DFT results

A neutral C interstitial in ZrCd3 [Pm-3m] (32-atom cell, Cd-rich) was studied in GAM (remark: doubtful: it includes the strain energy of another functional's geometry), where its E_form equals 1.87 eV.
Within GGA-PBEsol, trigonal Br6NaRb2Rh [No. 164] is found to have a volume of 32.6 A^3/atom.
the hexagonal Cd3S2Te (10-10) surface [No. 186] (7.4-Å-thick slab) was studied in HSE06, where its E_vac − E_CBM equals 3.91 eV.
monoclinic C2MoW3 [No. 10] was studied in r²SCAN+D3(BJ), where its mean density of states in a window of roughly ±0.4 eV centred on E_F equals 0.488 states/eV per atom.